Computed values

With r²SCAN+rVV10, we obtain for the band of the skeletal bend at N bonded to two C, Hf and Si (one mode per cell) at the reacting site after the step Hf-O-H* + SiH(NMe2)3 → Hf-O-SiH(NMe2)2* + HNMe2 (earlier: HfCl4 binds at O-H and loses Cl as HCl, then H2O replaces the grafted group's Cl with OH, releasing HCl (three times)) on α-cristobalite SiO2(101) slab bearing 4.9 single silanols (≡Si-OH) per square nanometer of surface (1.6 nm² cell) (remark: the product may have lower forms) a band composition (share of the assigned motion) of 56 %.